- bare alpha-Al$_2$O$_3$(0001), reaction Al* + 3 Hacnac(g) → Al vacancy holding 3 H + Al(acnac)3(g) (acnac = 4-iminopent-2-en-2-olate) at a top Al atom (originally bonded to 3 O), 1.37 nm² supercell: rev-vdW-DF2//r2SCAN+rVV10 (remark: r2SCAN+rVV10 missed its lab check on which materials etch) overall reaction energy, normalised to the number of atoms removed -2.10 eV
- surface-fluorinated monoclinic HfO$_2$($\bar{1}$11) (F coverage: 18.3 atoms/nm²), reaction Hf* + 4 F* + SiH4(g) → Hf vacancy + HfHF3(g) + SiH3F(g) at a top Hf atom (originally bonded to already come out onto the surface, 6.3 Å from its site, and has 6 F), rebuilt surface structure, A$_{cell}$ = 1.31 nm²: ωB97M-V//r2SCAN+rVV10 (remark: r2SCAN+rVV10 missed its lab check on which materials etch; the surface has many rebuilt forms, and lower ones may exist; the surface is metastable, as it has a lower form) overall reaction energy, normalised to the number of atoms removed 3.84 eV
- bulk crystalline NiCl$_2$ in R-3m, etch reaction NiCl2(s) + 2 CH3SH(g) → Ni(SCH3)2(g) + 2 HCl(g): HSE06-D3(BJ)//r2SCAN+rVV10 (remark: only r2SCAN+rVV10 has a lab check's verdict; another spin state is close in energy) overall reaction energy, normalised to the number of atoms removed 3.38 eV
- HfF$_4$(100) surface, reaction Hf* + 4 F* + 3 CH3OH(g) → Hf vacancy + HfF(OCH3)3(g) + 3 HF(g) at a top Hf atom (originally bonded to 6 F), 1.52 nm² supercell: ωB97M-V//r2SCAN+rVV10 (remark: r2SCAN+rVV10 missed its lab check on which materials etch) overall reaction energy, normalised to the number of atoms removed 4.92 eV
- α-AlF$_3$(01$\bar{1}$2), five-coordinated site, reaction Al* + 3 F* + 3 SiBr4(g) → Al vacancy + AlBr3(g) + 3 SiFBr3(g) at a top Al atom (originally bonded to 5 F), 1.92 nm² supercell: r2SCAN+rVV10 (remark: this method missed its lab check on which materials etch) overall reaction energy, normalised to the number of atoms removed 4.72 eV
- CuCl$_2$(001) surface, reaction Cu* + 2 Cl* + TMEDA(g) → Cu vacancy + CuCl2(TMEDA)(g) (TMEDA = tetramethylethylenediamine) at a top Cu atom (originally bonded to 4 Cl), 1.67 nm² supercell: HSE06-D3(BJ)//r2SCAN+rVV10 (remark: not checked against measurements; a lower magnetic state may exist; its electronic state is in doubt) overall reaction energy, normalised to the number of atoms removed 1.77 eV
- bulk crystalline CoCl$_2$ in R-3m, etch reaction CoCl2(s) + 2 HCOOH(g) → Co(HCOO)2(g) + 2 HCl(g): HSE06-D3(BJ)//r2SCAN+rVV10 (remark: only r2SCAN+rVV10 has a lab check's verdict) overall reaction energy, normalised to the number of atoms removed 2.76 eV
- LaCl$_3$(10$\bar{1}$0) surface, reaction La* + 3 Cl* + 2 Hacac(g) → La vacancy + LaCl(acac)2(g) + 2 HCl(g) at a top La atom (originally bonded to 8 Cl), 1.96 nm² supercell: RPBE//r2SCAN+rVV10 (remark: r2SCAN+rVV10 missed its lab check on which materials etch) overall reaction energy, normalised to the number of atoms removed 1.68 eV
- InF$_3$(01$\bar{1}$2) surface, reaction In* + 3 F* + 2 HNMe2(g) → In vacancy + InF(NMe2)2(g) + 2 HF(g) at a top In atom (originally bonded to 6 F), 1.17 nm² supercell: HSE06-D3(BJ)//r2SCAN+rVV10 (remark: r2SCAN+rVV10 missed its lab check on which materials etch) overall reaction energy, normalised to the number of atoms removed 5.71 eV
- HfF$_4$(100) with one added HfF$_4$ unit, reaction Hf* + 4 F* + 2 HBr(g) → HfF2Br2(g) + 2 HF(g) at the added Hf atom (originally bonded to 6 F), 1.52 nm² supercell: r2SCAN+rVV10 (remark: this method missed its lab check on which materials etch) overall reaction energy, normalised to the number of atoms removed 2.48 eV
- MgF$_2$(110) surface, reaction Mg* + 2 F* + 2 PMe3(g) → Mg vacancy + MgF2(PMe3)2(g) at a top Mg atom (originally bonded to 5 F), 1.58 nm² supercell: HSE06-D3(BJ)//r2SCAN+rVV10 (remark: not checked against measurements) overall reaction energy, normalised to the number of atoms removed 3.97 eV
- F-covered bixbyite In$_2$O$_3$(111) with 3.4 F atoms per nm², reaction In* + 3 F* + 2 Ga(NMe2)3(g) → In vacancy + InF(NMe2)2(g) + 2 GaF(NMe2)2(g) at a top In atom (originally bonded to 3 O and 3 F), 1.78 nm² supercell: HSE06-D3(BJ)//r2SCAN+rVV10 (remark: r2SCAN+rVV10 missed its lab check on which materials etch) overall reaction energy, normalised to the number of atoms removed 5.65 eV
- fluorinated β-Ga$_2$O$_3$ (010) surface with an F coverage of 11.6 nm⁻², reaction Ga* + 3 F* + 2 SiI4(g) → Ga vacancy + GaFI2(g) + 2 SiFI3(g) at a top Ga atom (originally bonded to 3 F and 2 O), 1.37 nm² supercell: rev-vdW-DF2//r2SCAN+rVV10 (remark: r2SCAN+rVV10 missed its lab check on which materials etch; the surface is metastable, as it has a lower form) overall reaction energy, normalised to the number of atoms removed 1.79 eV
- β-ZrF$_4$(100) plus one ZrF$_4$ formula unit, reaction Zr* + 4 F* + Ga(NMe2)3(g) → ZrF3(NMe2)(g) + GaF(NMe2)2(g) at the added Zr atom (originally bonded to 6 F), 1.54 nm² supercell: HSE06-D3(BJ)//r2SCAN+rVV10 (remark: r2SCAN+rVV10 missed its lab check on which materials etch) overall reaction energy, normalised to the number of atoms removed 2.01 eV
- bulk crystalline ScF$_3$ in Pm-3m, etch reaction ScF3(s) + 2 CO(g) → ScF3(CO)2(g): ωB97M-V//r2SCAN+rVV10 (remark: only r2SCAN+rVV10 has a lab check's verdict) overall reaction energy, normalised to the number of atoms removed 2.77 eV
- bare MgO(100), reaction Mg* + 2 CF3COOH(g) → Mg vacancy holding 2 H + Mg(CF3COO)2(g) at a top Mg atom (originally bonded to 5 O), 1.41 nm² cell: r2SCAN+rVV10 (remark: this method missed its lab check on which materials etch) overall reaction energy, normalised to the number of atoms removed 0.54 eV
- bulk crystalline MgCl$_2$ in R-3m, etch reaction MgCl2(s) + 2 PMe3(g) → MgCl2(PMe3)2(g): RPBE//r2SCAN+rVV10 (remark: only r2SCAN+rVV10 has a lab check's verdict) overall reaction energy, normalised to the number of atoms removed 0.04 eV
- surface-fluorinated monoclinic HfO$_2$($\bar{1}$11) (F coverage: 18.3 atoms/nm²), reaction Hf* + 4 F* + 2 Sn(acac)2(g) → Hf vacancy + HfF2(acac)2(g) + 2 SnF(acac)(g) at a top Hf atom (originally bonded to already come out onto the surface, 6.3 Å from its site, and has 6 F), rebuilt surface structure, A$_{cell}$ = 1.31 nm²: r2SCAN+rVV10 (remark: this method missed its lab check on which materials etch; the surface has many rebuilt forms, and lower ones may exist; the surface is metastable, as it has a lower form) overall reaction energy, normalised to the number of atoms removed 1.82 eV
- bulk crystalline LaF$_3$ in P-3c1, etch reaction LaF3(s) + 2 HNMe2(g) → LaF(NMe2)2(g) + 2 HF(g): HSE06-D3(BJ)//r2SCAN+rVV10 (remark: only r2SCAN+rVV10 has a lab check's verdict) overall reaction energy, normalised to the number of atoms removed 7.29 eV
- surface-fluorinated monoclinic ZrO$_2$($\bar{1}$11) (F coverage: 18.0 atoms/nm²), reaction Zr* + 4 F* + NH3(g) → Zr vacancy + ZrF4(NH3)(g) at a top Zr atom (originally bonded to already come out onto the surface, 6.4 Å from its site, and has 6 F), rebuilt surface structure, A$_{cell}$ = 1.33 nm²: HSE06-D3(BJ)//r2SCAN+rVV10 (remark: not checked against measurements; the surface has many rebuilt forms, and lower ones may exist; the surface is metastable, as it has a lower form) overall reaction energy, normalised to the number of atoms removed 1.46 eV
- bulk crystalline ZnF$_2$ in P42/mnm, etch reaction ZnF2(s) + H(Me2amd)(g) → ZnF(Me2amd)(g) + HF(g) (Me2amd = N,N'-dimethylacetamidinate): HSE06-D3(BJ)//r2SCAN+rVV10 (remark: only r2SCAN+rVV10 has a lab check's verdict) overall reaction energy, normalised to the number of atoms removed 2.39 eV
- SnF$_4$(001) surface, reaction Sn* + 4 F* + 3 HCl(g) → Sn vacancy + SnFCl3(g) + 3 HF(g) at a top Sn atom (originally bonded to 6 F), 1.65 nm² supercell: RPBE//r2SCAN+rVV10 (remark: r2SCAN+rVV10 missed its lab check on which materials etch) overall reaction energy, normalised to the number of atoms removed 0.40 eV
- bulk crystalline MnCl$_2$ in R-3m, etch reaction MnCl2(s) + CO(g) → MnCl2(CO)(g): rev-vdW-DF2//r2SCAN+rVV10 (remark: only r2SCAN+rVV10 has a lab check's verdict) overall reaction energy, normalised to the number of atoms removed 1.53 eV
- unpassivated Cu$_2$O(111) surface, reaction Cu* + HCOOH(g) → Cu vacancy holding 1 H + Cu(HCOO)(g) at a top Cu atom (originally bonded to 1 O), 1.24 nm² supercell: HSE06-D3(BJ)//r2SCAN+rVV10 (remark: r2SCAN+rVV10 missed its lab check on which materials etch; its electronic state is in doubt) overall reaction energy, normalised to the number of atoms removed 3.03 eV